According to r2SCAN with HSE06 band edges, As_Zr in polar orthorhombic ZrO2 (in the growth that favours it most, with chemical potentials relative to the elements of -0.72 eV for As and -7.93 eV for Zr) (remark: not checked against measurements) has a defect formation energy ΔHD,q (q = +1, EF = EV) of -1.09 eV, a defect formation energy ΔHD,q (q = 0, EF = EV) of 1.77 eV, a defect formation energy ΔHD,q (q = -1, EF = EV) of 3.87 eV and a formation energy with the Fermi level at midgap of 1.12 eV.
According to r2SCAN with HSE06 band edges + a hydrogenic model with r2SCAN's band mass, B on Sr's site in cubic SrTiO3 (space group Pm-3m) (in the growth that favours it most, with chemical potentials relative to the elements of -0.66 eV for B and -3.26 eV for Sr) (remark: not checked against measurements) has a defect formation energy ΔHD,q (q = 0, EF = EV) of 1.61 eV.
At the r2SCAN with HSE06 band edges level, interstitial H in GaAl7N8 (space group Cm) (an ordered alloy, in the growth that favours it most, with chemical potentials relative to the elements of -0.71 eV for H) (remark: a lower state may be missing; not checked against measurements) shows a defect formation energy ΔHD,q (q = +1, EF = EV) of -0.34 eV, a defect formation energy ΔHD,q (q = 0, EF = EV) of 3.62 eV, a defect formation energy ΔHD,q (q = -1, EF = EV) of 5.96 eV and a formation energy with the Fermi level at midgap of 2.27 eV.
According to r2SCAN with HSE06 band edges, Ge_Mg in rock salt MgO (in the growth that favours it most, with chemical potentials relative to the elements of 0 eV for Ge and -2.91 eV for Mg) (remark: not checked against measurements) has a defect formation energy ΔHD,q (q = +2, EF = EV) of -5.01 eV, a defect formation energy ΔHD,q (q = +1, EF = EV) of -0.66 eV, a defect formation energy ΔHD,q (q = 0, EF = EV) of 3.02 eV and a formation energy with the Fermi level at midgap of 1.53 eV.
At the r2SCAN with HSE06 band edges level, As on O's site in tetragonal BaTiO3 (space group P4mm) (on the 1b site with 2 Ti neighbours at a mean 2.05 Å, in the growth that favours it most, with chemical potentials relative to the elements of -0.18 eV for As and -4.18 eV for O) (remark: the perfect host is probably unstable at 0 K; not checked against measurements) shows a defect formation energy ΔHD,q (q = +4, EF = EV) of -4.00 eV, a defect formation energy ΔHD,q (q = +3, EF = EV) of -2.58 eV, a defect formation energy ΔHD,q (q = +2, EF = EV) of -0.14 eV, a defect formation energy ΔHD,q (q = +1, EF = EV) of 2.08 eV, a defect formation energy ΔHD,q (q = 0, EF = EV) of 4.41 eV and a defect formation energy ΔHD,q (q = -1, EF = EV) of 6.77 eV.
According to r2SCAN with HSE06 band edges + a hydrogenic model with r2SCAN's band mass, Sc on C's site in 3C-SiC (space group F-43m) (in the growth that favours it most, with chemical potentials relative to the elements of -1.22 eV for Sc and -0.06 eV for C) (remark: not converged with the cell's size; not checked against measurements) has a defect formation energy ΔHD,q (q = 0, EF = EV) of 9.71 eV.
At the r2SCAN+rVV10 with HSE06 band edges level, Sn_S in 2H-WS2 (in the growth that favours it most, with chemical potentials relative to the elements of 0 eV for Sn and -1.37 eV for S) (remark: not converged with the cell's size; the defect may not keep this charge in a larger cell; not checked against measurements) shows a defect formation energy ΔHD,q (q = +2, EF = EV) of 2.53 eV.
According to r2SCAN+rVV10 with HSE06 band edges, Mn_In in ZB InAs (in the growth that favours it most, with chemical potentials relative to the elements of -1.04 eV for Mn and -0.72 eV for In) (remark: not checked against measurements) has a defect formation energy ΔHD,q (q = 0, EF = EV) of 1.07 eV, a defect formation energy ΔHD,q (q = -1, EF = EV) of 1.23 eV and a formation energy with the Fermi level at midgap of 1.02 eV.
At the r2SCAN+rVV10 with HSE06 band edges + a hydrogenic model with r2SCAN's band mass level, Nb_Mo in 2H-MoS2 (in the growth that favours it most, with chemical potentials relative to the elements of -3.17 eV for Nb and -2.47 eV for Mo) (remark: not checked against measurements) shows a defect formation energy ΔHD,q (q = 0, EF = EV) of 0.16 eV.
At the r2SCAN with HSE06 band edges level, interstitial B in anatase TiO2 (space group I41/amd) (in the growth that favours it most, with chemical potentials relative to the elements of -0.57 eV for B) (remark: a lower state may be missing; not checked against measurements) shows a defect formation energy ΔHD,q (q = +3, EF = EV) of -9.78 eV and a formation energy with the Fermi level at midgap of -4.34 eV.
According to r2SCAN with HSE06 band edges, Mo on Hf's site in HfSiO4 (space group I41/amd) (in the growth that favours it most, with chemical potentials relative to the elements of -2.09 eV for Mo and -7.4 eV for Hf) (remark: not checked against measurements) has a defect formation energy ΔHD,q (q = +2, EF = EV) of -3.33 eV, a defect formation energy ΔHD,q (q = +1, EF = EV) of -1.39 eV, a defect formation energy ΔHD,q (q = 0, EF = EV) of 1.73 eV, a defect formation energy ΔHD,q (q = -1, EF = EV) of 6.12 eV, a defect formation energy ΔHD,q (q = -2, EF = EV) of 12.78 eV and a defect formation energy ΔHD,q (q = -3, EF = EV) of 19.48 eV.
According to HSE, Fe_Hf in ordered Hf0.5Zr0.5O2 (space group #65) (with the pure elements as reservoirs) (remark: a hybrid suits this metal reservoir poorly; not checked against measurements) has a defect formation energy ΔHD,q (q = -2, EF = EV) of 12.00 eV.
At the r2SCAN with HSE06 band edges level, N_O in Pb2ZrTiO6 (space group #160) (on the 9b site with 1 Zr + 1 Ti + 1 Pb neighbours at a mean 2.19 Å, in the growth that favours it most, with chemical potentials relative to the elements of -1.03 eV for N and -2.49 eV for O) (remark: an unsure finite-size correction; not checked against measurements) shows a defect formation energy ΔHD,q (q = +5, EF = EV) of -2.40 eV.
According to r2SCAN with HSE06 band edges, F_i in cubic Y2O3 (space group #206) (in the growth that favours it most, with chemical potentials relative to the elements of -3.5 eV for F) (remark: a lower state may be missing; not checked against measurements) has a defect formation energy ΔHD,q (q = -1, EF = EV) of 2.65 eV and a formation energy with the Fermi level at midgap of -0.17 eV.
At the r2SCAN with HSE06 band edges level, Cd_Ga in CuAu-ordered Ga0.5Al0.5As (an ordered alloy, in the growth that favours it most, with chemical potentials relative to the elements of -0.23 eV for Cd and -0.8 eV for Ga) (remark: not checked against measurements) shows a defect formation energy ΔHD,q (q = -1, EF = EV) of 1.15 eV and a formation energy with the Fermi level at midgap of 0.22 eV.
According to r2SCAN with HSE06 band edges, Ru_Y in trigonal YOF (in the growth that favours it most, with chemical potentials relative to the elements of 0 eV for Ru and -7.19 eV for Y) (remark: not checked against measurements) has a defect formation energy ΔHD,q (q = +3, EF = EV) of -3.39 eV, a defect formation energy ΔHD,q (q = +2, EF = EV) of -2.25 eV, a defect formation energy ΔHD,q (q = +1, EF = EV) of -0.23 eV, a defect formation energy ΔHD,q (q = 0, EF = EV) of 2.72 eV, a defect formation energy ΔHD,q (q = -1, EF = EV) of 6.33 eV and a defect formation energy ΔHD,q (q = -2, EF = EV) of 10.84 eV.
At the r2SCAN+rVV10 with HSE06 band edges level, As_i in tellurobismuthite (Bi2Te3) (in the growth that favours it most, with chemical potentials relative to the elements of 0 eV for As) (remark: a lower state may be missing; not checked against measurements) shows a defect formation energy ΔHD,q (q = +3, EF = EV) of 0.42 eV, a defect formation energy ΔHD,q (q = +2, EF = EV) of 1.02 eV, a defect formation energy ΔHD,q (q = +1, EF = EV) of 1.50 eV, a defect formation energy ΔHD,q (q = 0, EF = EV) of 2.06 eV, a defect formation energy ΔHD,q (q = -1, EF = EV) of 2.57 eV and a defect formation energy ΔHD,q (q = -3, EF = EV) of 5.21 eV.
According to r2SCAN with HSE06 band edges, Ni_Ge in diamond-cubic Ge (space group #227) (in the growth that favours it most, with chemical potentials relative to the elements of -0.52 eV for Ni and 0 eV for Ge) (remark: an unsure finite-size correction; the defect may not keep this charge in a larger cell; not checked against measurements) has a defect formation energy ΔHD,q (q = -3, EF = EV) of 3.94 eV and a defect formation energy ΔHD,q (q = -4, EF = EV) of 5.15 eV.
At the r2SCAN with HSE06 band edges level, Sr_Cu in Cu2O (space group #224) (in the growth that favours it most, with chemical potentials relative to the elements of -4.53 eV for Sr and 0 eV for Cu) (remark: not converged with the cell's size; not checked against measurements) shows a defect formation energy ΔHD,q (q = +1, EF = EV) of 0.78 eV and a formation energy with the Fermi level at midgap of 1.79 eV.
According to r2SCAN with HSE06 band edges, As_O in monoclinic HfO2 (on the 4e site with 3 Hf + 1 O neighbours at a mean 2.19 Å, in the growth that favours it most, with chemical potentials relative to the elements of -0.22 eV for As and -4.67 eV for O) (remark: not checked against measurements) has a defect formation energy ΔHD,q (q = +3, EF = EV) of -3.75 eV, a defect formation energy ΔHD,q (q = +2, EF = EV) of -1.26 eV, a defect formation energy ΔHD,q (q = +1, EF = EV) of 1.41 eV, a defect formation energy ΔHD,q (q = 0, EF = EV) of 4.88 eV, a defect formation energy ΔHD,q (q = -1, EF = EV) of 8.32 eV and a formation energy with the Fermi level at midgap of 4.25 eV.
According to r2SCAN+rVV10 with HSE06 band edges, Ti_i in wurtzite CdS (space group #186) (in the growth that favours it most, with chemical potentials relative to the elements of -1.84 eV for Ti) (remark: a lower state may be missing; an unsure finite-size correction; not checked against measurements) has a defect formation energy ΔHD,q (q = +4, EF = EV) of -1.41 eV and a defect formation energy ΔHD,q (q = +3, EF = EV) of -1.53 eV.
At the r2SCAN with HSE06 band edges level, Si_i in zinc blende ZnSe (in the growth that favours it most, with chemical potentials relative to the elements of 0 eV for Si) (remark: a lower state may be missing; not checked against measurements) shows a defect formation energy ΔHD,q (q = +2, EF = EV) of 1.51 eV, a defect formation energy ΔHD,q (q = +1, EF = EV) of 2.90 eV, a defect formation energy ΔHD,q (q = 0, EF = EV) of 4.34 eV, a defect formation energy ΔHD,q (q = -1, EF = EV) of 6.71 eV and a formation energy with the Fermi level at midgap of 3.93 eV.
According to r2SCAN with HSE06 band edges, Se_Si in β-MoSi2 (in the growth that favours it most, with chemical potentials relative to the elements of -0.94 eV for Se and -0.49 eV for Si) (remark: an unsure finite-size correction; not checked against measurements) has a defect formation energy ΔHD,q (q = +2, EF = EV) of 3.22 eV, a defect formation energy ΔHD,q (q = +1, EF = EV) of 3.48 eV, a defect formation energy ΔHD,q (q = 0, EF = EV) of 3.78 eV, a defect formation energy ΔHD,q (q = -4, EF = EV) of 6.39 eV and a formation energy with the Fermi level at midgap of 3.74 eV.
According to HSE, interstitial C in alpha-quartz SiO2 (space group P3221) (with the pure elements as reservoirs) (remark: a lower state may be missing; not checked against measurements) has a defect formation energy ΔHD,q (q = -2, EF = EV) of 17.42 eV.
At the r2SCAN with HSE06 band edges level, interstitial P in YAG (Y3Al5O12) (space group Ia-3d) (in the growth that favours it most, with chemical potentials relative to the elements of 0 eV for P) (remark: a lower state may be missing; not checked against measurements) shows a defect formation energy ΔHD,q (q = +2, EF = EV) of -0.44 eV, a defect formation energy ΔHD,q (q = +1, EF = EV) of 2.90 eV, a defect formation energy ΔHD,q (q = 0, EF = EV) of 7.50 eV, a defect formation energy ΔHD,q (q = -1, EF = EV) of 11.68 eV and a defect formation energy ΔHD,q (q = -2, EF = EV) of 17.68 eV.
According to r2SCAN+rVV10 with HSE06 band edges, interstitial Mo in zinc-blende GaSb (space group F-43m) (in the growth that favours it most, with chemical potentials relative to the elements of -0.13 eV for Mo) (remark: an unsure finite-size correction; a lower state may be missing; not checked against measurements) has a defect formation energy ΔHD,q (q = +2, EF = EV) of 3.07 eV, a defect formation energy ΔHD,q (q = +1, EF = EV) of 3.14 eV, a defect formation energy ΔHD,q (q = 0, EF = EV) of 3.52 eV, a defect formation energy ΔHD,q (q = -1, EF = EV) of 4.74 eV and a formation energy with the Fermi level at midgap of 3.52 eV.
At the r2SCAN with HSE06 band edges level, Cr_i in ceria (CeO2) (space group #225) (with chemical potentials relative to the elements of 0 eV for Cr) (remark: a lower state may be missing; an unsure finite-size correction; not checked against measurements) shows a defect formation energy ΔHD,q (q = +6, EF = EV) of -8.48 eV, a defect formation energy ΔHD,q (q = +5, EF = EV) of -8.44 eV and a defect formation energy ΔHD,q (q = +4, EF = EV) of -7.83 eV.
According to r2SCAN with HSE06 band edges, Er_Al in α-Al2O3 (space group #167) (in the growth that favours it most, with chemical potentials relative to the elements of -8.33 eV for Er and -6.62 eV for Al) (remark: the guest's 4f shell is frozen; not checked against measurements) has a defect formation energy ΔHD,q (q = 0, EF = EV) of 2.83 eV, a defect formation energy ΔHD,q (q = -1, EF = EV) of 11.36 eV, a defect formation energy ΔHD,q (q = -2, EF = EV) of 19.54 eV and a formation energy with the Fermi level at midgap of 2.83 eV.
According to r2SCAN with HSE06 band edges, Sb_Si in alpha-Si3N4 (space group #159) (on the 6c site with 4 N neighbours at a mean 1.74 Å, in the growth that favours it most, with chemical potentials relative to the elements of 0 eV for Sb and -1.6 eV for Si) (remark: not checked against measurements) has a defect formation energy ΔHD,q (q = +1, EF = EV) of 1.90 eV, a defect formation energy ΔHD,q (q = 0, EF = EV) of 5.43 eV, a defect formation energy ΔHD,q (q = -1, EF = EV) of 8.19 eV, a defect formation energy ΔHD,q (q = -2, EF = EV) of 13.66 eV and a formation energy with the Fermi level at midgap of 4.97 eV.
According to r2SCAN with HSE06 band edges, La on Be's site in wurtzite BeO (space group P63mc) (in the growth that favours it most, with chemical potentials relative to the elements of -0.43 eV for La and -0.12 eV for Be) (remark: not checked against measurements) has a defect formation energy ΔHD,q (q = +1, EF = EV) of 1.47 eV and a formation energy with the Fermi level at midgap of 6.26 eV.
At the r2SCAN with HSE06 band edges level, interstitial Ar in β-Ga2O3 (space group C2/m) (in the growth that favours it most, with chemical potentials relative to the elements of 0 eV for Ar) (remark: a lower state may be missing; the guest may have taken a host atom's site; not checked against measurements) shows a defect formation energy ΔHD,q (q = +2, EF = EV) of 2.58 eV.
At the r2SCAN with HSE06 band edges level, As_Ga in cubic GaP (in the growth that favours it most, with chemical potentials relative to the elements of 0 eV for As and -1.05 eV for Ga) (remark: the defect may not keep this charge in a larger cell; not checked against measurements) shows a defect formation energy ΔHD,q (q = -3, EF = EV) of 9.00 eV.